Computed values

Task: estimate the DFT (LDA) result for a (110)-oriented surface of YWC2 in Pnma, #62 (t_film = 7.2 Å).
Answer: N(E) within ~0.2 eV of EF 0.424 states/eV per atom

Q: What does v2-sregTM give for a (100)-oriented surface of TlSe-type In0.5Ga0.5Se in I4/mcm, #140 (t_film = 8.1 Å)?
A: The N(E) within ~0.2 eV of EF is 0.129 states/eV per atom.

Q: What does hybrid DFT (HSE06) give for the (110) surface of IrRhZnSi in F-43m (8.4 Å film)?
A: The N(E) within ~0.2 eV of EF is 0.341 states/eV per atom.

Q: What does hybrid DFT (HSE06) give for the (010) surface of YScSb2 in Pmmn (12.0 Å film)?
A: The N(E) within ~0.2 eV of EF is 0.069 states/eV per atom.